First-principles data

compound & symmetry & measured & theory & result \\
\hline
Sc on Si(110) & - & Sc on Si: Schottky barrier for electrons = 0.3 eV (lightly doped n-type, diode saturation current); Sc on Si (amorphous, a-Si:H): Schottky barrier for holes = 0.97 eV (film, hydrogenated amorphous Si, p-type, no intentional insulating layer, dark I-V) & r2SCAN with HSE06 band edges & n-type SBH 0.361 eV; p-type SBH 0.757 eV \\
(0001) CaHg$_{3}$ surface & No. 194 & - & r²SCAN & surface formation energy 0.54 J m⁻² \\